When a C atom (bonded to 3 H and C; one of 2 alike) of intact adsorbed iPrOH on amorphous HfO2 with 6.7 F per nm² (coverage 0.84 per nm²) is calculated with HSE06 ΔSCF on r2SCAN+rVV10 geometries (remark: not checked against measurements; one small patch, and a learned potential made the glass; the surface is metastable, as it has a lower form; a bond of the surface opens), the core-level C 1s binding-energy shift (relative to C bonded to 3 H and C in gaseous iPrOH, a mean over 2 such atoms) is 0.21 eV.
We ran PBEsol ΔSCF on r2SCAN+rVV10 geometries on a C atom (in C12H33N4Zr; bonded to 3 H and C; C-C 1.52 Å; one of 3 alike) of reacted Zr(NEtMe)4 (turned into C12H33N4Zr (with H from the slab, on O)) on OH-terminated amorphous Al2O3 (7.2 OH nm⁻²) (θ = 0.45 nm⁻²) (remark: not checked against measurements; one small patch, and a learned potential made the glass; the surface is metastable, as it has a lower form; other products may be lower) and found that its core-level C 1s binding-energy shift (relative to C bonded to 3 H and C in gaseous Zr(NEtMe)4) is 0.13 eV.
When a C atom (in CH3; bonded to 3 H, and to C of the surface) of reacted InMe3 (split into C2H6In (on O) and C2H6 (with CH3 from the slab, with no bond to the surface)) on α-cristobalite SiO2(101) with 4.9 OCH3 per nm² (coverage 0.61 per nm²) is calculated with HSE06 ΔSCF on r2SCAN+rVV10 geometries (remark: not checked against measurements; other products may be lower), the core-level C 1s binding-energy shift (relative to C bonded to 3 H and In in gaseous InMe3) is 0.31 eV.
We ran PBEsol ΔSCF on r2SCAN+rVV10 geometries on a C atom (in C2H6Ga; bonded to 3 H and Ga; one of 2 alike) of the adsorbed product of the step O-H* + GaMe3 → O-GaMe2* + CH4 on hydroxylated monoclinic ZrO2(-111), with 2.3 terminal OH, 2.3 bridging OH and 2.3 H2O per nm² (coverage 0.75 per nm²) (remark: not checked against measurements; the product may have lower forms) and found that its core-level C 1s binding-energy shift (relative to C bonded to 3 H and Ga in gaseous GaMe3) is -1.37 eV.
We ran r2SCAN ΔSCF on r2SCAN+rVV10 geometries on a C atom (in C6H6N; bonded to H and 2 C, and to Ru of the surface; C-C 1.43 to 1.44 Å, C-surface Ru 2.49 Å; one of 2 alike) of the adsorbed product of the step aniline → NHPh* + H* (aniline dissociates at a bond to H) on uncovered (0001) face of ruthenium (θ = 0.99 nm⁻²) (remark: not checked against measurements; the product may have lower forms) and found that its core-level C 1s binding-energy shift (relative to C bonded to H and 2 C in gaseous aniline, C-C 1.39 to 1.40 Å, after adding the adsorbate-free surface's work function) is -0.28 eV, its initial-state part of the C 1s shift (relative to C bonded to H and 2 C in gaseous aniline, C-C 1.39 to 1.40 Å, after adding the adsorbate-free surface's work function) is 2.65 eV and its final-state (screening) part of the C 1s shift (relative to C bonded to H and 2 C in gaseous aniline, C-C 1.39 to 1.40 Å, after adding the adsorbate-free surface's work function) is -2.93 eV.
We ran r2SCAN ΔSCF on r2SCAN+rVV10 geometries on a C atom (bonded to 2 H, C and Zn; C-C 1.52 Å, C-Zn 2.07 Å) of intact adsorbed ZnEt2 on clean (10-10) surface of β-Si3N4 (θ = 0.76 nm⁻²) (remark: not checked against measurements; at best metastable, as a reacted form is lower) and found that its core-level C 1s binding-energy shift (relative to C bonded to 2 H, C and Zn in gaseous ZnEt2) is -0.04 eV, its initial-state part of the C 1s shift (relative to C bonded to 2 H, C and Zn in gaseous ZnEt2) is 1.78 eV and its final-state (screening) part of the C 1s shift (relative to C bonded to 2 H, C and Zn in gaseous ZnEt2) is -1.82 eV.